Crystal; Case; Theory; Remark; Result
elementary step cyclo[CCH(O)CH₂CH₂CHCH]* → cyclo[CCH(O)CH₂CHCHCH]* + H* on the Ru(101̄1) surface; -; rev-vdW-DF2; not checked against measurements; reaction energy with each species adsorbed separately -0.46 eV
H₂ + Cl → HCl + H (all species adsorbed on Ni-terminated δ-Ni₂Si(100), indexed with b < a < c); -; RPBE//rev-vdW-DF2; not checked against measurements; reaction energy with each species adsorbed separately 0.95 eV
hydrogen-free a-SiOC containing 9 at.% carbon (Si₄₂C₁₀O₆₄ cell); reaction Si-C + H2O → Si-OH + H-C of one molecule with one Si-C bond, attack at Si with 3 O and 1 C nearest neighbors, breaking a typical 1.89 Å bond to C, which has 4 Si neighbors and bond angles of 107°, 114° and 117° with that bond; PBE0-D3(BJ) on r2SCAN+rVV10 geometries; "the same calculation in r2SCAN+rVV10 missed its lab check on reaction energies; the glass is a bond-switching model"; E(product) − E(empty glass) − E(free molecule) 0.86 eV
amorphous Si₂N₂O surface with 1.7 NH₂/nm², 3.4 OH/nm² and 3.4 NH/nm²; etch step (*NH)2(*O)Si(OH) + HF(g) → (*NH)2(*O)SiF + H2O(g) (HF replacing OH), 1.18 nm² slab cell, reaction at the Si with starting bonds of 1.62 and 1.66 Å to O and 1.70 and 1.73 Å to N, of which the 1.62 Å one is cleaved; RPBE//r2SCAN+rVV10; "not checked against measurements; its edge-sharing tetrahedra may be unusually reactive; one patch of a glass that a learned potential made; one site of one small amorphous model; the surface is metastable, as it has a lower form"; "energy of the separated products relative to the separated reactants -0.38 eV; energy of the adsorbed products relative to the separated reactants -0.49 eV; energy required to desorb the volatile reaction product 0.11 eV"
splitting of surface-bound Ti(N(CH₃)₂)(NH) into Ti(NH) and N(CH₃)₂ adsorbates on the nitrogen/titanium-terminated (100) face of TiN; -; rev-vdW-DF2; this method puts whole depositions too far uphill; reaction energy with each species adsorbed separately 1.56 eV
*SiI₃CH₃ → *CH₃ + *SiI₃ on the Si-terminated (101̄2) facet of TaSi₂; -; RPBE//rev-vdW-DF2; not checked against measurements; reaction energy with each species adsorbed separately -0.55 eV
reaction Ta((CH3)3CN)(N(CH3)2)N* → Ta((CH3)3CN)(N(CH3)2)* + N* on N-terminated ε-TaN(10-11); -; r2SCAN+rVV10//rev-vdW-DF2; this method puts whole depositions too far uphill; reaction energy with each species adsorbed separately 0.70 eV
a-Si:H with 10 at.% H (H₁₂Si₁₀₈ model); reaction Si-H + HF → Si-F + H2 of one molecule with one Si-H bond, at one 1.49 Å bond picked for a low transition state, with the attacked Si bonded to H at 1.49, H at 1.49, Si at 2.30 and Si at 2.30 Å, and the leaving H to Si at 1.49 Å, the 1st of 2 such; r2SCAN on r2SCAN+rVV10 geometries; "the same calculation in r2SCAN+rVV10 missed its lab check on reaction energies; a learned potential made the glass; some cells of the glass have a lower form"; E_products − E_reactants (free molecule and empty glass as reactants, byproduct removed to the gas phase) -0.98 eV
CH₃CHCH₂* dissociation into CH₃CHCH* and H* on the Si-terminated C49-TiSi₂(021) surface (a < c < b); -; optB88-vdW//rev-vdW-DF2; not checked against measurements; reaction energy with each species adsorbed separately -0.20 eV
bond-breaking step CH₃CH₂OH* → CH₂CH₂OH* + H* on chlorine-precovered rhodium (111), 6.0 Cl nm⁻²; slab cell with a surface area of 1.01 nm²; RPBE//rev-vdW-DF2; not checked against measurements; reaction energy with each species adsorbed separately 0.85 eV
a-Hf₂Si₂O₅N₂; reaction Hf-N + NH3 → Hf-NH2 + H-N of one molecule with one Hf-N bond, one selected typical bond of 2 Å, first shell of 5 O + 1 N around the attacked Hf and 2 Si + 1 Hf around the departing N, where the angles to the bond are 100° and 139°; rev-vdW-DF2 on r2SCAN+rVV10 geometries; "the same calculation in r2SCAN+rVV10 missed its lab check on reaction energies; a learned potential made the glass; other bonds change too; the search is unsure in glasses with a metal; the attacked bond doesn't fully break"; E(product) − E(empty glass) − E(free molecule) 0.44 eV
amorphous TiO₂ film surface with an areal OH density of 4.1/nm²; "reaction Ru(tmm)(CO)3 → Ru(tmm)(CO)2* + CO (Ru(tmm)(CO)3 = tricarbonyl(trimethylenemethane)ruthenium) at a full inhibitor layer of acetylacetone (enol) (bound by Hacac + OH* → C5H7O2* + H2O; 2.0 per nm²), less one molecule per cell,, in-plane cell area 1.46 nm²"; optB88-vdW//r2SCAN+rVV10; "not checked against measurements; one patch of a glass that a learned potential made"; "energy change of reaction from isolated reactants to adsorbed products 0.21 eV; energy of the separated products relative to the separated reactants 0.53 eV"
hydroxylated hexagonal La₂O₃(0001) surface with 10.0 OH/nm²; "reaction O-H* + O-Hf(NMe2)3* → (O)2Hf(NMe2)2* + HNMe2 (later ligand exchange; following O-H* + Hf(NMe2)4 → O-Hf(NMe2)3* + HNMe2; the grafted Hf is bonded to one O and two OH of the surface), in-plane supercell area 1.20 nm²"; rev-vdW-DF2//r2SCAN+rVV10; not checked against measurements; "overall reaction energy, products separated 0.06 eV; reaction energy to the adsorbed products, before desorption -0.53 eV; energy cost of desorbing the gaseous product from the surface 0.59 eV"
AlCl₂F* → AlCl₂* + F* on Al/Ir-terminated IrAl(110); -; rev-vdW-DF2; this method puts whole depositions too far uphill; reaction energy with each species adsorbed separately 0.75 eV
the reaction CF3C(O)CC(CF)O* → CF2C(O)CC(CF)O* + F* on Cu(111); -; RPBE//rev-vdW-DF2; not checked against measurements; reaction energy with each species adsorbed separately 0.67 eV
elementary step AlCl₂* + CoCl₂* → AlCl₃* + CoCl* on Al/Co-terminated CoAl(110); -; optB88-vdW//rev-vdW-DF2; "this method puts whole depositions too far uphill; the program warned about an electronic state"; reaction energy with each species adsorbed separately -0.25 eV
reaction Ir(hfac)* → Ir* + hfac* on Ir(111); hfac: hexafluoroacetylacetonate; optB88-vdW//rev-vdW-DF2; this method puts whole depositions too far uphill; reaction energy with each species adsorbed separately 0.54 eV
H-covered Si(110); reaction H* + H* → H2(g) (recombinative desorption) at two top atoms that surface each other across a trough (Si-H and Si-H), 1.25 nm² cell; HSE06-D3(BJ)//r2SCAN+rVV10; not checked against measurements; "overall reaction energy, products separated 2.32 eV; reaction energy to the adsorbed products, before desorption 2.27 eV; energy cost of desorbing the gaseous product from the surface 0.05 eV"
HCl* + O* → OH* + Cl* on Mo(110); -; r2SCAN+rVV10//rev-vdW-DF2; not checked against measurements; reaction energy with each species adsorbed separately -1.51 eV
dissociation of CHCHCHCHC* into CCHCHCHC* and H* on Si-terminated hexagonal MoSi₂(101̄1); -; RPBE//rev-vdW-DF2; not checked against measurements; reaction energy with each species adsorbed separately 0.31 eV
amorphous SiO2 with 4.1 OH per nm²; "reaction O-H* + O-SiH3* → (O)2SiH2* + H2 (later ligand exchange; following O-H* + SiH3(NiPr2) → O-SiH3* + HNiPr2; the grafted Si is bonded to one O of the surface), 1.45 nm² cell"; RPBE//r2SCAN+rVV10; "not checked against measurements; one patch of a glass that a learned potential made"; "overall reaction energy, products separated -0.57 eV; reaction energy to the adsorbed products, before desorption -0.56 eV; energy cost of desorbing the gaseous product from the surface -0.01 eV"
amorphous MoO₃ with 4.1 OH/nm² (model of the native oxide on Mo); "reaction Hf(NMe2)4 → Hf(NMe2)3* + NMe2* (Hf(NMe2)4 = tetrakis(dimethylamido)hafnium) at a full inhibitor layer of acetic acid (bound by AcOH + OH* → C2H3O2* + H2O; 4.1 per nm²), in-plane cell area 1.46 nm²"; optB88-vdW//r2SCAN+rVV10; "not checked against measurements; a structure isn't fully relaxed; one patch of a glass that a learned potential made; other bonds change too; the reference layer relaxed to a lower form"; energy change of reaction from isolated reactants to adsorbed products -1.41 eV
amorphous GeO2; reaction Ge-O + H2O → Ge-OH + H-O of one molecule with one Ge-O bond, at one 1.75 Å bond picked for a low transition state, with the attacked Ge bonded to 4 O, and the leaving O to 2 Ge at an angle of 126° to the bond; r2SCAN+rVV10; "this method missed its lab check on reaction energies; a learned potential made the glass"; E(product) − E(empty glass) − E(free molecule) -0.78 eV
elementary step Co(CO)₃(NO)* + O* → Co(CO)₂(NO)* + CO₂* on Co(0001); -; rev-vdW-DF2; "this method puts whole depositions too far uphill; a ligand is bound by another atom than usual"; reaction energy with each species adsorbed separately 1.10 eV
amorphous HfO₂ film surface with an areal OH density of 6.7/nm²; "reaction O-H* + Hf(NEtMe)4 → O-Hf(NEtMe)3* + HNEtMe (Hf(NEtMe)4 = tetrakis(ethylmethylamido)hafnium) at a full inhibitor layer of aniline (bound by aniline + OH* → C6H6N* + H2O; 4.2 per nm²), in-plane cell area 1.19 nm²"; ωB97M-V//r2SCAN+rVV10; "not checked against measurements; a surface atom is drawn up, over an unknown barrier; one patch of a glass that a learned potential made"; "energy change of reaction from isolated reactants to adsorbed products -0.24 eV; energy of the separated products relative to the separated reactants 0.45 eV"
decomposition of surface-bound C₂H₂ to surface-bound CHC and hydrogen adatom on Ni(111); -; r2SCAN+rVV10//rev-vdW-DF2; not checked against measurements; reaction energy with each species adsorbed separately 0.29 eV
amorphous Si₃N₄ with 4.3 NH₂ and 4.3 NH per 100 Å² of surface; "reaction N-H* + Ru(EtCp)2 → N-Ru(EtCp)* + EtCpH (Ru(EtCp)2 = bis(ethylcyclopentadienyl)ruthenium) at a full inhibitor layer of butylamine (bound by BuNH2 → C4H11N*; 1.7 per nm²), in-plane cell area 1.16 nm²"; optB88-vdW//r2SCAN+rVV10; "not checked against measurements; its edge-sharing tetrahedra may be unusually reactive; one patch of a glass that a learned potential made; the slab has a lower form"; "energy change of reaction from isolated reactants to adsorbed products 0.50 eV; energy of the separated products relative to the separated reactants 1.61 eV"
surface reaction CH₃CCH₃* → CH₃CCH₂* + H* on the Al-terminated γ-TiAl(110) surface; -; optB88-vdW//rev-vdW-DF2; not checked against measurements; reaction energy with each species adsorbed separately -0.44 eV
reaction of adsorbed SiH₄ with adsorbed Cl to form adsorbed SiH₃ and adsorbed HCl on the (110) surface of CsCl-structured RuSi terminated by both Ru and Si; -; r2SCAN+rVV10//rev-vdW-DF2; not checked against measurements; reaction energy with each species adsorbed separately 0.80 eV
clean AlN(101̄0) surface; reaction Si (adatom) + Al (top layer) → Si (top layer) + Al (adatom) (an adatom's exchange into the top layer), in-plane supercell area 1.23 nm²; r2SCAN+rVV10; not checked against measurements; ΔE_rxn 0.05 eV
reaction CoCp(CO)* → Co(CO)* + (Cp)* on Si-terminated CoSi2(111); -; optB88-vdW//rev-vdW-DF2; this method puts whole depositions too far uphill; reaction energy with each species adsorbed separately -0.30 eV
SiF₃* -> SiF₂* + F* on IrSi(011) with Si termination, in the b < a < c setting; -; r2SCAN+rVV10//rev-vdW-DF2; not checked against measurements; reaction energy with each species adsorbed separately -0.55 eV